First-principles data

chlorine-doped rutile GeO$_{2}$ (P42/mnm), 3.12% O-site substitution, 2.2×10²¹ cm⁻³ (neutral dopants in a periodic supercell, undoped r2SCAN lattice parameters, without SOC) was studied in LAK on r2SCAN geometries (remark: not checked against measurements), where its root-mean-square matrix element for electron scattering by dopants, multiplied by the cell volume, at wavevector transfer 0.90 Å⁻¹ and 1.89 eV from the band edge equals 53 eV Å³.

substitutionally In-doped w-CdSe (P6₃mc), In_Cd at 2.78% site fraction of the Cd sublattice, 4.9×10²⁰ cm⁻³ (periodic dopant array, charge state q = 0, cell fixed to the undoped r2SCAN+rVV10 lattice, no SOC) was studied in LAK on r2SCAN geometries (remark: not checked against measurements), where its root-mean-square matrix element for electron scattering by dopants, multiplied by the cell volume, at wavevector transfer 0.45 Å⁻¹ and 0.98 eV from the band edge equals 220 eV Å³.

Zn2SnO4 (P4122) with Ga on 3.12% of the Zn sites (7.7×10²⁰ cm⁻³) (periodic array of neutral dopants, site beside 6 O, at the undoped r2SCAN lattice, site symmetry 2, no spin-orbit coupling) was studied in LAK on r2SCAN geometries (remark: not checked against measurements; another form is close in energy, and other methods may prefer it), where its root-mean-square matrix element for electron scattering by dopants, multiplied by the cell volume, at wavevector transfer 0.63 Å⁻¹ and 1.11 eV from the band edge equals 48 eV Å³.

Zn$_{2}$SnO$_{4}$ (P$_{4122}$) with 6.25% of the Zn sites occupied by Ga (1.5×10²¹ cm⁻³) (neutral dopants periodically arranged on sites of symmetry 2 with 6-fold oxygen coordination, undoped lattice constants from r2SCAN, SOC omitted) was studied in TASK on r2SCAN geometries (remark: not checked against measurements; another form is close in energy, and other methods may prefer it), where its root-mean-square matrix element for electron scattering by dopants, multiplied by the cell volume, at wavevector transfer 0.81 Å⁻¹ and 1.69 eV from the band edge equals 22 eV Å³.

antimony-doped anatase TiO$_{2}$ (I41/amd), 3.12% Ti-site substitution, 9.1×10²⁰ cm⁻³ (neutral dopants in a periodic supercell, undoped r2SCAN lattice parameters, without SOC) was studied in LAK on r2SCAN geometries (remark: not checked against measurements), where its root-mean-square matrix element for electron scattering by dopants, multiplied by the cell volume, at wavevector transfer 0.66 Å⁻¹ and 0.12 eV from the band edge equals 37 eV Å³.

Within HSE06 on r2SCAN geometries, substitutionally Br-doped w-CdSe (P6₃mc), Br_Se at 2.78% site fraction of the Se sublattice, 4.9×10²⁰ cm⁻³ (periodic dopant array, charge state q = 0, cell fixed to the undoped r2SCAN+rVV10 lattice, no SOC) (remark: not checked against measurements) is found to have a root-mean-square matrix element for electron scattering by dopants, multiplied by the cell volume, at wavevector transfer 0.45 Å⁻¹ and 0.98 eV from the band edge of 38 eV Å³.

Within HSE06 on r2SCAN geometries, Si3Ge (P-4m2) with Sb on 1.04% of the Si sites (3.8×10²⁰ cm⁻³) (ordered alloy, periodic array of neutral dopants, site beside 2 Si and 2 Ge, at the undoped r2SCAN lattice, site symmetry mm2, no spin-orbit coupling) (remark: not checked against measurements; another form is close in energy, and other methods may prefer it) is found to have a root-mean-square matrix element for electron scattering by dopants, multiplied by the cell volume, at wavevector transfer 0.57 Å⁻¹ and 0.21 eV from the band edge of 3 eV Å³.

BN in the cubic F-43m structure with 1.56% of the B atoms replaced by C (1.3×10²¹ cm⁻³) (periodic impurity array (q = 0), undoped r2SCAN latt. params., site sym. 3m, w/o SOC) was studied in TASK on r2SCAN geometries (remark: not checked against measurements), where its root-mean-square matrix element for electron scattering by dopants, multiplied by the cell volume, at wavevector transfer 1.74 Å⁻¹ and 0.00 eV from the band edge equals 73 eV Å³.